- an antiparallel bilayer of HfSe2 in AbC CbA stacking, at +4% biaxial strain, sites lettered from the bottom, anions in capitals: rev-vdW-DF2 (remark: not checked against measurements; sensitive to the choice of valence shells) energy relative to AbC AcB stacking 69.41 meV per unit cell, interlayer spacing between the facing atomic planes 3.661 Å
- a-SiO₂ with an OH site density of 4.1 sites/nm², reaction O-[C6H15Si]* + HfCp(NMe2)3 → O-Hf(C5H5)(NMe2)2* + [C6H15Si]NMe2 (HfCp(NMe2)3 = (cyclopentadienyl)tris(dimethylamido)hafnium) at a full inhibitor layer of butyl(dimethylamino)dimethylsilane (bound by SiMe2(nBu)(NMe2) + H* → SiC6H15* + C2H7N; 2.1 per nm²), less one molecule per cell,, 1.45 nm² cell, gas at 10 Pa: transition-state theory on optB88-vdW//r2SCAN+rVV10 (remark: not checked against measurements; from a constrained structure, not a true saddle; one patch of a glass that a learned potential made; the slab has a lower form; with estimated vibrations) log10 of the rate constant of the reaction from the adsorbed state in s⁻¹ (250 °C) -6.6
- gaseous SbCl5, name: antimony pentachloride: ωB97X-D3(BJ) shortest Sb-Cl distance (center to ligand) 2.283 Å, longest Sb-Cl distance (center to ligand) 2.326 Å, smallest Cl-Sb-Cl angle 90 degrees, largest Cl-Sb-Cl angle 180 degrees
- nitrogen ingress at the (110) face of tungsten, 1.8 N atoms/nm², from its most stable site on the surface to that up to 2.15 Å deep: RPBE on rescaled rev-vdW-DF2 geometries overall barrier (without zero-point energy) 2.79 eV
- a free-standing (001) film of 6 cation layers cut from θ (C2/m) Al2O3, indexed on a 11.8 × 2.9 × 5.6 Å cell, 2×1 cell, with 2 × (O replaced by NH) on each face per 34 Å² cell: r2SCAN+rVV10 (remark: not checked against measurements) mean bond length in cation layer 1 (counted from the surface, mean of both faces) 1.866 Å, mean bond length in cation layer 2 (counted from the surface, mean of both faces) 1.838 Å, mean bond length in cation layer 3 (counted from the surface, mean of both faces) 1.851 Å
- H-Ge(100) surface (2×1, 1 H on each dimer atom), etch step (*Ge)2(*GeH)GeH + HF(g) + NH3(g) → (*Ge)2(*GeH)GeF + H2(g) + NH3(g) (HF replacing H, with NH3 as the proton's relay), 1.28 nm² cell: HSE06-D3(BJ)//r2SCAN+rVV10 with a ωB97M-V cluster correction (remark: r2SCAN+rVV10 missed its lab check on barriers) activation barrier (from the adsorbed state) 1.49 eV, transition-state energy (relative to the separated reactants) 0.60 eV, reverse barrier (from the adsorbed products) 1.37 eV
- oxygen interstitial (O_i) in amorphous Ga₂O₃, at a site where it rests at charge 0 as a peroxide ion, with O bonded to Ga at 1.93 Å, Ga at 2.05 Å, and O bonded to Ga at 1.85 Å, Ga at 2.02 Å, Fermi level at the conduction band minimum, against ½O2: DFT-HSE06 (remark: a learned potential made the glass; not checked against measurements, and a related check on crystals missed; a single hole may be bound too weakly; one site in one model) formation energy (charge -1) -0.17 eV
- bixbyite In2O3 [Ia-3], interstitial N, charge 0, spin 1/2, about C1 symmetry, nucleus: O with 4 In at 2.13 to 2.24 Å, 2.88 Å from the atom with the most spin: DD-PBE0 on HSE06 geometries isotropic ¹⁷O hyperfine coupling a -5.61 MHz, axial ¹⁷O hyperfine coupling b (A∥ = a + 2b) -3.17 MHz, quadrupole coupling eQVzz/h of ¹⁷O 1.61 MHz, net spin on the atom (in its Voronoi cell) 0.017 electrons
- bare copper(111), trichloro(propyl)silane adsorbed, 0.88 nm² cell, gas at 10 Pa: transition-state theory on r2SCAN+rVV10 log10 of the equilibrium fractional coverage by the intact molecule, ignoring reactions (250 °C) -6.4
- O at the asymmetric 33.6° grain boundary (-2 -13 5)/(-3 -3 2) (Σ33) in bcc Mo, lowest arrangement found, 5.73 solute atoms per nm²: LAK + Landauer transport (remark: the same calculation in r2SCAN missed its lab check on pure metals' clean boundaries; a lower structure may exist) specific resistance added to the clean boundary's 0.322 fΩ m², specific resistance 1.21 fΩ m², mean electron reflection probability (incident from the (-2 -13 5) grain) 58.8 %, mean electron reflection probability (incident from the (-3 -3 2) grain) 58.4 %, Landauer conductance per area 0.4852 ×10¹⁵ S/m²
- gas-phase dissociative ionization e⁻ + PH2(NEtMe) → PH2⁺ + NEtMe + 2 e⁻: B2GP-PLYP-D3(BJ)//ωB97X-D3(BJ) (remark: not checked against measurements) thermochemical threshold energy at 0 K 12.52 eV
- amorphous phase of Ta₂O₅, reaction Ta-O + H2 → Ta-H + H-O of one molecule with one Ta-O bond, at one 1.98 Å bond picked for a low transition state and for a low product, with the attacked Ta bonded to 5 O, and the leaving O to 2 Ta at an angle of 105° to the bond: r2SCAN+rVV10 (remark: not checked against measurements; a learned potential made the glass; the search is unsure in glasses with a metal) energy of the molecule beside the bond before it reacts (relative to the free gas and the empty glass) -0.08 eV
- p-OSG (SiCOH) with 2 CH3 per 3 Si (cell composition Si₂₇C₁₈O₄₅H₅₄), one CO2 molecule, at one cell's bottleneck, centred 2.68 Å from the nearest atom of the undisturbed glass, closest contact C to H 2.72 Å, at the transition state: r2SCAN+rVV10 (remark: the glass is a bond-switching model; a lower path may be missing) harmonic wavenumber of the guest with the glass held still (highest mode) 2410 cm-1, harmonic wavenumber of the guest with the glass held still (2nd highest mode) 1350 cm-1, harmonic wavenumber of the guest with the glass held still (3rd highest mode) 640 cm-1, harmonic wavenumber of the guest with the glass held still (4th highest mode) 640 cm-1, harmonic wavenumber of the guest with the glass held still (5th highest mode) 70 cm-1, harmonic wavenumber of the guest with the glass held still (6th highest mode) 60 cm-1
- gas-phase dissociative ionization e⁻ + ZrCpCl3 → ZrCl3 + Cp⁺ + 2 e⁻: B2GP-PLYP-D3(BJ)//ωB97X-D3(BJ) (remark: not checked against measurements) thermochemical threshold energy at 0 K 12.62 eV
- the gas-phase ion-pair formation e⁻ + In(tBu)2 → In(tBu)⁻ + tBu⁺ + e⁻: PBE0-D3(BJ)//ωB97X-D3(BJ) (remark: not checked against measurements) thermochemical threshold energy at 0 K 7.01 eV
- rutile GeO₂ [P4₂/mnm, tetragonal], N_O-Hᵢ pair, in its lowest form at each charge: DFT-HSE06 (remark: the supercell may bias an open shell's anisotropy; not checked against measurements) change in formation energy at a hydrostatic volume change of -1.5% (charge +1, Fermi level at the valence band top) 117 meV, change in formation energy at a hydrostatic volume change of +1.5% (charge +1, Fermi level at the valence band top) -115 meV, change in formation energy at -2% biaxial strain in the (001) plane (charge +1, Fermi level at the valence band top) 195 meV, change in formation energy at +2% biaxial strain in the (001) plane (charge +1, Fermi level at the valence band top) -193 meV, change in formation energy at -1% strain under uniaxial stress along [100] in the most favourable orientation (charge +1, Fermi level at the valence band top) -21 meV, change in formation energy at +1% strain under uniaxial stress along [100] in the most favourable orientation (charge +1, Fermi level at the valence band top) -72 meV